DFT results

zinc-blende GaAs, Be$_{Ga}$–As$_{Ga}$ pair, charge 0, spin 1/2, about Cs symmetry | HSE06 | sum of As atomic spin populations 0.85 electrons | sum of Be atomic spin populations 0.01 electrons | sum of Ga atomic spin populations 0.14 electrons
wurtzite GaN (space group P63mc), As on N's site next to Ca on Ga's site, charge +2, spin 1/2, about C1 symmetry | r2SCAN on HSE06 geometries | sum of As atomic spin populations 0.40 electrons | sum of Ca atomic spin populations 0.02 electrons | sum of Ga atomic spin populations 0.11 electrons | sum of N atomic spin populations 0.47 electrons